DD-PBE0 on r2SCAN geometries run on added Mo atom in a-GeO2, +1 charge state, average over supercells (remark: not checked against measurements; a learned potential made the glass; charge or spin leaves the guest in some cells; an electronic state is unsure; a lower path may be missing) finished: energy barrier to migrate 10 Å from the most stable site = 5.20 eV
DD-PBE0 on r2SCAN geometries run on added Co atom in a-CaMgSi2O6, 0 charge state, average over supercells (remark: not checked against measurements; a learned potential made the glass; an electronic state is unsure) finished: energy barrier to migrate 10 Å from the most stable site = 2.68 eV
DFT-r2SCAN run on interstitial Cu in organosilicate glass (SiCOH) where methyl groups number one-third of the Si atoms, +1 charge state, average over supercells (remark: not checked against measurements; the glass is a bond-switching model) finished: energy barrier to migrate 10 Å from the most stable site = 0.75 eV
DD-PBE0 on r2SCAN geometries run on Cu_i in a-SiCN:H ([H] = 39 at.%), 0 charge state, average over supercells (remark: not checked against measurements; the glass is a bond-switching model) finished: energy barrier to migrate 10 Å from the most stable site = 1.37 eV
PBEsol on r2SCAN geometries run on added Na atom in a-LaAlO3, +1 charge state, average over supercells (remark: not checked against measurements; a learned potential made the glass) finished: energy barrier to migrate 10 Å from the most stable site = 1.79 eV
r2SCAN+rVV10 on r2SCAN geometries run on extra Cu atom in amorphous hydrogenated SiC (SiC:H) containing 42% H, +1 charge state, average over supercells (remark: not checked against measurements; the glass is a bond-switching model) finished: energy barrier to migrate 10 Å from the most stable site = 1.61 eV
r2SCAN+rVV10 on r2SCAN geometries run on interstitial Ru in organosilicate glass (SiCOH) where methyl groups number one-third of the Si atoms, +1 charge state, average over supercells (remark: not checked against measurements; the glass is a bond-switching model) finished: energy barrier to migrate 10 Å from the most stable site = 0.66 eV
DFT-r2SCAN run on an extra Co atom in fluorosilicate glass (SiOF) with 7% F, charge 0, mean over cells (remark: not checked against measurements; the glass is a bond-switching model) finished: energy barrier to migrate 10 Å from the most stable site = 1.11 eV
DD-PBE0 on r2SCAN geometries run on interstitial Mo impurity in hydrogenated silicon nitride dielectric (amorphous SiN:H, [H] = 20 at.%), +1 charge state, average over supercells (remark: not checked against measurements; the glass is a bond-switching model; an electronic state is unsure; a lower path may be missing; a saddle is unconfirmed) finished: energy barrier to migrate 10 Å from the most stable site = 2.91 eV
HSE06 on r2SCAN geometries run on an extra Al atom in borophosphosilicate glass with three B and two P to 14 Si, charge 0, mean over cells (remark: not checked against measurements; the glass is a bond-switching model; charge or spin leaves the guest in some cells; a saddle is unconfirmed; a lower path may be missing) finished: energy barrier to migrate 10 Å from the most stable site = 5.15 eV
PBEsol on r2SCAN geometries run on single Zn impurity atom in glassy SiOₓ with x = 1.75, 0 charge state, average over supercells (remark: not checked against measurements; the glass is a bond-switching model) finished: energy barrier to migrate 10 Å from the most stable site = 0.95 eV
r2SCAN+rVV10 on r2SCAN geometries run on single Al impurity atom in glassy SiOₓ with x = 1.5, 0 charge state, average over supercells (remark: not checked against measurements; the glass is a bond-switching model) finished: energy barrier to migrate 10 Å from the most stable site = 2.25 eV
r2SCAN+rVV10 on r2SCAN geometries run on copper interstitial in methylated silica glass (SiCOH) with two methyls per three silicon atoms, 0 charge state, average over supercells (remark: not checked against measurements; the glass is a bond-switching model; charge or spin leaves the guest in some cells; a lower path may be missing) finished: energy barrier to migrate 10 Å from the most stable site = 1.18 eV
r2SCAN+rVV10 on r2SCAN geometries run on sp²-bonded a-BN with one extra Zn atom, 0 charge state, average over supercells (remark: not checked against measurements; the glass is a bond-switching model; an electronic state is unsure; may be too low, as a lower state was found) finished: energy barrier to migrate 10 Å from the most stable site = 3.13 eV
DD-PBE0 on r2SCAN geometries run on sp²-bonded a-BN with one extra Mg atom, 0 charge state, average over supercells (remark: not checked against measurements; the glass is a bond-switching model; may be too low, as a lower state was found) finished: energy barrier to migrate 10 Å from the most stable site = 2.66 eV
r2SCAN+rVV10 on r2SCAN geometries run on borosilicate glass with 4 B per 15 Si and one extra Zn atom, 0 charge state, average over supercells (remark: not checked against measurements; the glass is a bond-switching model) finished: energy barrier to migrate 10 Å from the most stable site = 0.96 eV
HSE06 on r2SCAN geometries run on magnesium interstitial in methylated silica glass (SiCOH) with two methyls per three silicon atoms, +2 charge state, average over supercells (remark: not checked against measurements; the glass is a bond-switching model; a saddle is unconfirmed) finished: energy barrier to migrate 10 Å from the most stable site = 2.00 eV
DD-PBE0 on r2SCAN geometries run on extra Rb atom in organosilicate glass (SiCOH) whose bridges are one-quarter CH2, +1 charge state, average over supercells (remark: not checked against measurements; the glass is a bond-switching model) finished: energy barrier to migrate 10 Å from the most stable site = 1.36 eV
PBEsol on r2SCAN geometries run on added In atom in a-Al3O3N, +1 charge state, average over supercells (remark: not checked against measurements; a learned potential made the glass) finished: energy barrier to migrate 10 Å from the most stable site = 3.62 eV
PBEsol on r2SCAN geometries run on single Mg impurity atom in densified SiO2 glass, +2 charge state, average over supercells (remark: not checked against measurements; the glass is a bond-switching model) finished: energy barrier to migrate 10 Å from the most stable site = 1.23 eV
DFT-r2SCAN run on an extra Ca atom in amorphous SiOₓ with x = 1.5, charge +1, mean over cells (remark: not checked against measurements; the glass is a bond-switching model; charge or spin leaves the guest in some cells) finished: energy barrier to migrate 10 Å from the most stable site = 0.83 eV
DFT-r2SCAN run on added Ru atom in a-Hf2Si2O5N2, 0 charge state, average over supercells (remark: not checked against measurements; a learned potential made the glass) finished: energy barrier to migrate 10 Å from the most stable site = 2.67 eV
DFT-r2SCAN run on an extra Y atom in hydrogenated amorphous silicon carbonitride (SiCN:H) with 39% H, charge +1, mean over cells (remark: not checked against measurements; the glass is a bond-switching model; a lower path may be missing) finished: energy barrier to migrate 10 Å from the most stable site = 3.71 eV
DFT-r2SCAN run on added Al atom in a-HfO2, +3 charge state, average over supercells (remark: not checked against measurements; a learned potential made the glass; may be too low, as a lower state was found; a lower path may be missing) finished: energy barrier to migrate 10 Å from the most stable site = 3.75 eV
DD-PBE0 on r2SCAN geometries run on added K atom in a-TiSi2O6, +1 charge state, average over supercells (remark: not checked against measurements; a learned potential made the glass) finished: energy barrier to migrate 10 Å from the most stable site = 1.39 eV
DFT-r2SCAN run on an extra Be atom in amorphous Si3N4, charge 0, mean over cells (remark: not checked against measurements; a learned potential made the glass; the guest binds to a flaw of the glass in some cells; a lower path may be missing) finished: energy barrier to migrate 10 Å from the most stable site = 3.20 eV
DFT-r2SCAN run on Mg interstitial in hydrogenated amorphous silicon (a-Si:H, 10 at.% H), 0 charge state, average over supercells (remark: not checked against measurements; a learned potential made the glass; a saddle is unconfirmed; charge or spin leaves the guest in some cells; may be too low, as a lower state was found) finished: energy barrier to migrate 10 Å from the most stable site = 2.09 eV
HSE06 on r2SCAN geometries run on single Li impurity atom in densified SiO2 glass, 0 charge state, average over supercells (remark: not checked against measurements; the glass is a bond-switching model; charge or spin leaves the guest in some cells) finished: energy barrier to migrate 10 Å from the most stable site = 0.94 eV
DD-PBE0 on r2SCAN geometries run on added K atom in a-Zr2Al2O7, +1 charge state, average over supercells (remark: not checked against measurements; a learned potential made the glass; a lower path may be missing) finished: energy barrier to migrate 10 Å from the most stable site = 3.83 eV
DFT-r2SCAN run on added Na atom in a-SrTiO3, +1 charge state, average over supercells (remark: not checked against measurements; a learned potential made the glass) finished: energy barrier to migrate 10 Å from the most stable site = 1.65 eV
HSE06 on r2SCAN geometries run on an extra Na atom in amorphous MgAl2O4, charge +1, mean over cells (remark: not checked against measurements; a learned potential made the glass) finished: energy barrier to migrate 10 Å from the most stable site = 2.39 eV
PBEsol on r2SCAN geometries run on Ru interstitial in amorphous SiOCN with an H content of 11%, 0 charge state, average over supercells (remark: not checked against measurements; the glass is a bond-switching model; an electronic state is unsure; a lower path may be missing) finished: energy barrier to migrate 10 Å from the most stable site = 2.90 eV